Computed values

We ran HSE06 hybrid DFT on a defect pair of the Cu interstitial and substitutional Al on the Hf site (Cu$_{i}$–Al$_{Hf}$) in monoclinic HfO$_{2}$ (most favourable atomic arrangement for each defect charge) (remark: the supercell may bias an open shell's anisotropy; not checked against measurements) and found that its change in formation energy at a hydrostatic volume change of -1.5% (charge +1, Fermi level at the valence band top) is 6 meV, its change in formation energy at a hydrostatic volume change of +1.5% (charge +1, Fermi level at the valence band top) is -16 meV, its change in formation energy at -2% biaxial strain in the (001) plane (charge +1, Fermi level at the valence band top) is -203 meV, its change in formation energy at +2% biaxial strain in the (001) plane (charge +1, Fermi level at the valence band top) is 30 meV, its change in formation energy at -1% strain under uniaxial stress along [100] (charge +1, Fermi level at the valence band top) is -24 meV and its change in formation energy at +1% strain under uniaxial stress along [100] (charge +1, Fermi level at the valence band top) is 18 meV. When a defect pair of substitutional S on the N site and substitutional S on the N site (S$_{N}$–S$_{N}$) in wurtzite AlN (most favourable atomic arrangement for each defect charge) is calculated with HSE06 hybrid DFT (remark: the pair may not be bound; not checked against measurements), the change in formation energy at a hydrostatic volume change of -1.5% (charge +1, Fermi level at the valence band top) is 534 meV, the change in formation energy at a hydrostatic volume change of +1.5% (charge +1, Fermi level at the valence band top) is -521 meV, the change in formation energy at -2% biaxial strain in the (001) plane (charge +1, Fermi level at the valence band top) is 782 meV, the change in formation energy at +2% biaxial strain in the (001) plane (charge +1, Fermi level at the valence band top) is -778 meV, the change in formation energy at -1% strain under uniaxial stress along [100] in the most favourable orientation (charge +1, Fermi level at the valence band top) is 130 meV and the change in formation energy at +1% strain under uniaxial stress along [100] in the most favourable orientation (charge +1, Fermi level at the valence band top) is -138 meV.